When Ta3Co5B2 in P4/mbm is calculated with DFT (PBE), the net magnetization is 0.01 Bohr magnetons per atom.
When AgCrZrTe4 in P2/m is calculated with HSEsol, the net magnetization is 0.42 Bohr magnetons per atom.
When CrAl3O6 in R3 (under 6 GPa) is calculated with DFT (PBE), the net magnetization is 0.30 Bohr magnetons per atom.
We ran PBE+U on GdGaSb2 in P6/mmm and found that its net magnetization is 0.00 Bohr magnetons per atom.
When Na2MnP2O8 in P4bm is calculated with DFT (r2SCAN), the net magnetization is 0.23 Bohr magnetons per atom.
When VPtTe4 in P2/m (-2.4% biaxial strain in the (001) plane) is calculated with DFT (PBEsol), the net magnetization is 0.27 Bohr magnetons per atom.
We ran DFT (PBE) on V9Re4As in P63/mmc and found that its net magnetization is 0.00 Bohr magnetons per atom.
When Ba2VRuO6 in P4/mmm is calculated with DFT-LDA (remark: doubtful), the net magnetization is 0.09 Bohr magnetons per atom.
When Ti3VS5Se3 in P3m1 (with the lattice vectors of Mo3VS5Se3) is calculated with optB86b-vdW, the net magnetization is 0.06 Bohr magnetons per atom.
We ran AM05+U on magnetite (Fe3O4) and found that its net magnetization is 0.56 Bohr magnetons per atom. Measurements on Fe3O4 (Fd-3m) find a saturation moment per atom of 0.586 μB (magnetite, 0 K).
When a two-dimensional (2D) nanosheet of VSeTe (-1% equibiaxial in-plane strain) is calculated with DFT (PBEsol), the net magnetization is 0.33 Bohr magnetons per atom.
When CuCdSn2O6 in R3 is calculated with AM05, the net magnetization is 0.10 Bohr magnetons per atom.
We ran PBE+U on Li2NiFeF7 in Imma and found that its net magnetization is 0.27 Bohr magnetons per atom.
We ran PBE+U on SrEu2Cd8Sn3 in Pnnm and found that its net magnetization is 0.00 Bohr magnetons per atom.
When Pr2CuO4 in I4/mmm is calculated with DFT-LDA, the net magnetization is 0.50 Bohr magnetons per atom.
When CrVP2 in P-3m1 (on the lattice of CrVAs2) is calculated with DFT (PBEsol), the net magnetization is 0.79 Bohr magnetons per atom.